Simulation summary

[r²SCAN] Hf2FeAl3 (P63/mmc): calculated band gap = 0.00 eV
[r²SCAN] MoCo3Ni3 (P6_3/m): density = 9.45 g/cm³, energy above competing phases = 51 meV/atom, cohesive energy = 4.81 eV/atom, states at Fermi level = 0.62 per eV per atom
[a learned potential, on a structure that the potential relaxed and DFT didn't] Sc4Mn3Co3Al2 (P-6m2): volume by a learned potential, on a structure that it relaxed and DFT didn't = 15.01 Å³ per atom, formation energy by a learned potential, on a structure that it relaxed and DFT didn't = -0.323 eV per atom, energy above rivals by a learned potential, on a structure that it relaxed and DFT didn't = 48 meV per atom
[r²SCAN] Fe3B2 (P4/mbm): largest atomic moment = 2.67 μB, magnetisation = 1.90 T, size of the spin polarisation at Fermi level = 32 %, lead of parallel spins over the best other order = 125 meV per magnetic atom
[r²SCAN] Al2Ti2O7 (P1): density = 3.79 g/cm³, cohesive energy = 6.60 eV/atom
[r2SCAN+rVV10] PtSbPS4 (C2/m): volume = 23.1 Å³/atom
[r²SCAN] lanthanum oxide (La2O3) (Pnma), (100) slab: surface energy = 0.70 J/m2
[r²SCAN] Sr3Al5P (Pmmn): density = 3.12 g/cm³, energy above competing phases = 25 meV/atom, cohesive energy = 3.49 eV/atom, states at Fermi level = 0.17 per eV per atom
[r²SCAN] Li3BaHoO4 (Pnma): volume = 12.2 Å³/atom
[r²SCAN] Ag2MnCO2F6 (P-1), (001) slab: surface energy = 0.08 J/m2
[HSE06] CrTeBr (I41md): calculated band gap = 1.05 eV
[r²SCAN] BaFeSn (P6_3/mmc): largest atomic moment = 3.18 μB, magnetisation = 0.00 T, size of the spin polarisation at Fermi level = 0.00 %, lead of parallel spins over the best other order = -75 meV per magnetic atom
[r²SCAN] MnFeB (P4/mbm): density = 7.04 g/cm³, energy above competing phases = 83 meV/atom, cohesive energy = 4.92 eV/atom, states at Fermi level = 0.49 per eV per atom
[r²SCAN] Zr2GeO2 (P-1): density = 6.39 g/cm³, energy above competing phases = 62 meV/atom, cohesive energy = 6.72 eV/atom, states at Fermi level = 0.15 per eV per atom
[r²SCAN] HfFe11Co4Be32 (F-43m): bulk modulus = 151 GPa
[r²SCAN] ZrMoO4 (P-1): formation energy = -2.80 eV/atom